First-principles data

Calculations on hafnium on the lanthanum site next to the oxygen vacancy in hexagonal lanthana (charge -3, spin 1, on the O site with 4 La at a mean 2.39 Å, about Cs symmetry, nucleus: La with 6 O at 2.38 to 3.01 Å, with the most spin) with DD-PBE0 on HSE06 geometries (remark: hardly checked against measurements for such a metal; the ground state is unsure; the orbital term is left out, and may be large; the isotropic part lacks core polarization) yield an isotropic hyperfine constant a_iso of ¹³⁹La of 51.5 MHz and a b(¹³⁹La) (A∥ = a_iso + 2b) of -5.73 MHz.